DFT results

Calculations on HfCo2NiSi5 (P3m1) (+1.6% uniaxial strain along [0001], other dimensions held) with PBEsol yield an electronic density of states near the Fermi level (within about 0.2 eV) of 0.391 states/eV per atom, a strain energy of 2.480 meV per atom and an applied uniaxial stress (σ > 0 for tension) of 3.902 GPa. With vdW-DF-C09, we obtain for tetragonal barium orthogermanate (No. 139) an average volume per atom of 15 Å3/atom. With HSE06, we obtain for monoclinic rubidium strontium tin sulfide Rb2SrSn2S4 (No. 12) (+2% (001) biaxial strain) an average volume per atom of 32 Å3/atom. Calculations on monoclinic Co2Pt2Ni3 intermetallic (No. 12) with PBEsol (remark: without LO-TO splitting) yield a highest Γ-point phonon frequency of 258 cm⁻¹.